First-principles data

[GGA-PBEsol] HfTi2ZrO (P4/mmm) (remark: doubtful: the cell and its end members may not have kept one structure): ΔE_mix vs. Pm-3m Hf3ZrO and Pm-3m Ti3ZrO = 13.74 meV per atom